| formula | space group | system | functional | remark | me* [m₀] |
|---|---|---|---|---|---|
| monoclinic Sr3Ca3Ga4P8 | #5 | - | DFT-PBEsol | - | 0.39 |
| monoclinic AgCrP2S6 | #13 | two-dimensional crystal, 1 layer | DFT (r2SCAN) | not the ground state | 1.26 |
| monoclinic Au2Cu2Al3InTe8 | #5 | - | DFT-PBEsol | - | 0.05 |
| tetragonal Na2AgAsS4 | #82 | - | DFT (LDA) | - | 0.29 |
| Sr5SSe4 | I4/mmm | - | DFT (r2SCAN) | doubtful | 0.40 |
| tetragonal Zr2Pd2InSb | #122 | - | DFT-PBEsol | doubtful | 0.50 |
| tetragonal Ag4Cl2IBr | #82 | - | GFN1-xTB (tight binding) | - | 0.69 |
| monoclinic Mg2Cd2ZnS5 | #8 | - | PBEsol+D3 | - | 0.19 |